bilayer of GaSe-type GaInS2 (S-Ga-In-S from the bottom) on PtSe2 midway between AbC AccA and AbC BaaB stacking, site letters run upward, cations lowercase and anions uppercase, layers constrained to equal in-plane lattice constants
functional: LDA
remark: not checked against measurements
energy relative to AbC AccA stacking: 22.05 meV per unit cell
spacing of the atomic planes bounding the van der Waals gap: 3.014 Å
potential step (top vacuum minus bottom vacuum): -264.4 mV

Ti2AlN in P6_3/mmc, B(i) migration, B in 2-fold N coordination at the rate-determining saddle point for three-dimensional diffusion
functional: r2SCAN
remark: rough, from a coarse k-mesh
Ω_rel: 8.9 Å^3

Zn+Hf co-substituted Al0.75Sc0.25N in the zinc blende structure (cation site fractions: Zn 4.17%, Hf 4.17%), zero pressure, one Al32Sc12Hf2Zn2N48 SQS
functional: HSE06 on r2SCAN+rVV10 geometries
remark: not checked against measurements
VBO vs. wurtzite phase, anion-site alignment: 0.15 eV
ΔCBM vs. wurtzite, anion alignment: -0.56 eV

Ru(0001) surface with a 1/4 ML p(2×2) oxygen adlayer in hcp hollow sites, intact adsorbed GeCl4, surface coverage 0.99 nm⁻²
functional: r2SCAN on r2SCAN+rVV10 geometries
remark: at best metastable, as a reacted form is lower
Φ_(surface+adsorbate): 4.88 eV

amorphous GaZnO_x (Ga/Zn = 5/1), Ga atom (with a share of the trapped electrons; neighbours O at 1.89, 1.91 and 1.96 Å; nearest metal Ga at 2.50 Å; 1.57 Å from the defect) at an O vacancy (charge 0; the missing O was bonded to 3 Ga; nearest metals Ga at 1.6 Å, Ga at 1.6 Å, Ga at 2.9 Å, Zn at 3.7 Å and Ga at 3.7 Å)
functional: r2SCAN
remark: a learned potential made the glass
s-electron gain inside the atomic sphere vs. the same atom with no defect: 0.13

reaction Co(Me-amd)2* → Co(CH3NC(CH3)NCH2)(Me-amd)* + H* on Co/Si-terminated CoSi(100) precovered with 14.1 Si per nm², 1.56 nm² cell, Me-amd: N,N'-dimethylacetamidinate
functional: optB88-vdW//rev-vdW-DF2
remark: the same calculation in rev-vdW-DF2 missed its lab check on clean surfaces' barriers; the surface itself rearranges; the clean surface was searched harder than the layer; it binds differently on the clean surface
transition-state energy relative to that on the clean surface, both referenced to the gas phase: 1.23 eV

N at the Σ11 (332)[1-10] symmetric tilt grain boundary in fcc Cu, interstitial, 0.83 solute atoms per nm²
functional: PBEsol + Landauer transport
remark: the same calculation in r2SCAN missed its lab check on pure metals' clean boundaries; may not be converged
impurity-induced excess boundary resistance (resistance × area): 0.095 fΩ m²
RA product: 0.277 fΩ m²
electron reflection coefficient R (mean): 23.7 %
Landauer conductance divided by cross-sectional area: 0.8559 ×10¹⁵ S/m²

amorphous indium gallium zinc oxide with an atomic ratio of In:Ga:Zn = 2:1:3, O atom (bonded to 2 In and 2 Zn; 3.27 Å from the defect) at an O vacancy holding two H (charge 0; as two H on metals; the missing O was bonded to 1 Ga and 3 Zn; nearest metals Zn at 1.9 Å, Zn at 2.0 Å, Zn at 2.5 Å, Ga at 3.2 Å and Zn at 3.3 Å)
functional: HSE06 on r2SCAN geometries
remark: such values missed their lab check; a learned potential made the glass
C_Q (e²qQ/h) of ¹⁷O: 1.11 MHz